Calculated properties

Q: What does r2SCAN meta-GGA give for ZrSi2C3 in Pmm2?
A: The hole effective mass mh* harmonically averaged over directions is 0.886 m_0.

Task: estimate the rVV10 result for W2Se3Te in Imm2, no. 44 (remark: doubtful).
Answer: hole effective mass mh* harmonically averaged over directions 0.625 m_0

Q: What does TASK give for CsAgCdSe2 in Cmme, no. 67?
A: The hole effective mass mh* harmonically averaged over directions is 0.928 m_0.

Task: estimate the rSCAN result for KGaGe in P63/mmc, no. 194.
Answer: hole effective mass mh* harmonically averaged over directions 0.072 m_0

Task: estimate the DFT-LDA result for NaAuICl in R3m, no. 160.
Answer: hole effective mass mh* harmonically averaged over directions 1.234 m_0

Task: estimate the TASK result for CsGaTe2 in C2, no. 5.
Answer: hole effective mass mh* harmonically averaged over directions 0.953 m_0

Task: estimate the TASK result for BaSrSn in F-43m, no. 216.
Answer: hole effective mass mh* harmonically averaged over directions 0.755 m_0

Task: estimate the r2SCAN meta-GGA result for BiGeSbSe4 in R3m, no. 160.
Answer: hole effective mass mh* harmonically averaged over directions 0.327 m_0

Task: estimate the BEEF-vdW result for AgTaCl6 in R-3, no. 148.
Answer: hole effective mass mh* harmonically averaged over directions 2.391 m_0, VRH shear modulus G 5.97 GPa, polycrystalline Young's modulus (Hill) 15.92 GPa, C11 23.90 GPa and C12 11.18 GPa

Q: What does SCAN+rVV10 give for Zn2PbSeS3 in Cm, no. 8?
A: The hole effective mass mh* harmonically averaged over directions is 0.233 m_0.

Q: What does DFT (PBEsol) give for HgMg3Te2Se2 in Cmm2, no. 35?
A: The hole effective mass mh* harmonically averaged over directions is 0.276 m_0, the VRH shear modulus G is 13.15 GPa, the polycrystalline Young's modulus (Hill) is 35.65 GPa, the maximum zone-centre phonon frequency ω_max of the modelled cell is 284.4 cm-1, the mixing energy relative to HgMg3Se4 and HgMg3Te4 in the P-43m structure is 13.46 meV/atom and the νH is 0.355.

Task: estimate the optB86b-vdW result for Rb2CdZrO4 in I-4, no. 82.
Answer: hole effective mass mh* harmonically averaged over directions 3.146 m_0

Q: What does DFT (PBEsol) give for MgBi2O6 in P-31m, no. 162 (remark: doubtful: the gap is so narrow that the bands may be inverted)?
A: The hole effective mass mh* harmonically averaged over directions is 3.460 m_0.

Q: What does TASK give for CdAl4Sb4S in R3m, no. 160?
A: The hole effective mass mh* harmonically averaged over directions is 0.275 m_0.

Task: estimate the r2SCAN meta-GGA result for ZnCd4In2S8 in I-4m2.
Answer: hole effective mass mh* harmonically averaged over directions 0.508 m_0, maximum zone-centre phonon frequency ω_max of the modelled cell 326.5 cm-1 and mixing energy relative to Zn5In2S8 and Cd5In2S8 in the I-4m2 structure 5.498 meV/atom

Q: What does DFT (PBEsol) give for ScAsSSe3 in P1 (remark: doubtful)?
A: The hole effective mass mh* harmonically averaged over directions is 0.867 m_0.

Q: What does DFT (PBEsol) give for CsK2Nb3O9 in P3m1 (remark: doubtful)?
A: The hole effective mass mh* harmonically averaged over directions is 1.730 m_0.

Task: estimate the r2SCAN meta-GGA result for Ra4SrO5 in I4/m, no. 87.
Answer: hole effective mass mh* harmonically averaged over directions 0.933 m_0

Task: estimate the r²SCAN+rVV10 result for LiFeSn2O6 in R3 (remark: not the ground state).
Answer: hole effective mass mh* harmonically averaged over directions 1.903 m_0 and maximum spin magnetic moment on a single atom 4.058 μ_B

Q: What does mTASK give for Mg2Hg2SSe3 in P3m1, no. 156?
A: The hole effective mass mh* harmonically averaged over directions is 0.331 m_0.

Task: estimate the PBEsol+D3(BJ) result for AsSCl in P63mc, no. 186.
Answer: hole effective mass mh* harmonically averaged over directions 0.985 m_0

Q: What does r²SCAN+D3(BJ) give for Sr2BiTaO6 in C2/m, no. 12?
A: The hole effective mass mh* harmonically averaged over directions is 0.492 m_0.

Q: What does r2SCAN meta-GGA give for Sr3Ca3Ga4As8 in C2?
A: The hole effective mass mh* harmonically averaged over directions is 0.262 m_0, the maximum zone-centre phonon frequency ω_max of the modelled cell is 251.8 cm-1 and the mixing energy relative to Ca3Ga2As4 and Sr3Ga2As4 in the C2/c structure is 6.912 meV/atom.

Task: estimate the WC result for Y3AlSb4 in R3m, no. 160.
Answer: hole effective mass mh* harmonically averaged over directions 1.171 m_0